Calculated properties

Formula & System & Theory & Remark & Initial-state O 1s binding-energy shift (relative to its element's mean in the defect-free film) [eV] & Initial-state O 1s binding-energy shift (relative to the same atom without the defect) [eV] \\
\hline
melt-quenched amorphous InGaZnO₄ (quench rate 270 K/ps) & O atom (bonded to 2 In, 1 Ga and 1 Zn; to 2 In and 1 Ga without the defect; 2.79 Å from the defect) at an O vacancy holding one H (charge -1; as H on metal; the missing O was bonded to 1 In, 1 Ga and 1 Zn; nearest metals Zn at 1.6 Å, In at 2.0 Å, Ga at 2.5 Å, Zn at 3.1 Å and Zn at 3.5 Å) & r²SCAN & not checked against measurements; a learned potential made the glass; it may ionize in a larger cell; metals trap two of the electrons, and in HSE06 such forms are almost never as stable as charge +1; includes a lasting rearrangement of the glass; without the cell's charged background, about 0.2 eV higher per unit of positive charge; with the core hole its sign may differ & -0.10 & 0.23 \\